* orthorhombic Sr4YAlO6Cl2 (Pmma): r2SCAN+rVV10 cell volume per atom 16.4 Å3/atom
* Y2TaAlC2 (P63/mmc): r2SCAN cell volume per atom 17.1 Å3/atom